First-principles data

| compound | symmetry | case | theory | remark | result |
|---|---|---|---|---|---|
| orthorhombic NaAgCu2Zr2S6 | Amm2 | 1/1 superlattice | PBEsol | doubtful | orientationally averaged effective hole mass (harmonic average) 0.549 m0 |
| RbCuC2 | P4/mmm | - | r2SCAN | doubtful | orientationally averaged effective hole mass (harmonic average) 0.992 m0 |
| monoclinic Ba2SrMgSe4 | P2/m | - | GLLB-SC | - | orientationally averaged effective hole mass (harmonic average) 0.552 m0 |
| rhombohedral NaLiTa2O6 | R3 | 1/1 superlattice | PBEsol | - | orientationally averaged effective hole mass (harmonic average) 2.446 m0; G_VRH 79.33 GPa; VRH Young's modulus 194.6 GPa; highest Gamma-point phonon wavenumber of the calculated cell 923.0 cm⁻¹; Poisson's ratio (Voigt–Reuss–Hill average) 0.227; longitudinal acoustic velocity (polycrystalline average) 5.597 km/s |
| CaMgGeSiN4 | I-4 | 1 + 1 superlattice | optPBE-vdW | - | orientationally averaged effective hole mass (harmonic average) 1.358 m0 |
| monoclinic YScC3N6 | Cm | 1/1 superlattice | PBEsol | doubtful | orientationally averaged effective hole mass (harmonic average) 1.288 m0 |
| orthorhombic Pb2Sb2O4ICl | Amm2 | - | PBEsol | - | orientationally averaged effective hole mass (harmonic average) 2.059 m0 |
| monoclinic Na2RhSbSe4 | P2_1/m | 2/2 superlattice | LAK | - | orientationally averaged effective hole mass (harmonic average) 0.867 m0 |
| orthorhombic Ag2AlGaS4 | P222_1 | 2/2 superlattice | PBEsol | - | orientationally averaged effective hole mass (harmonic average) 0.513 m0 |
| monoclinic Ca2ZnCdP2 | Cm | 1/1 superlattice | SCAN | - | orientationally averaged effective hole mass (harmonic average) 0.803 m0 |
| BaMgO4 | C2 | - | LDA | doubtful | orientationally averaged effective hole mass (harmonic average) 2.474 m0 |
| rhombohedral KGdSe2 | R-3m | - | r2SCAN | - | orientationally averaged effective hole mass (harmonic average) 0.423 m0; largest atomic spin magnetic moment 6.772 μ_B |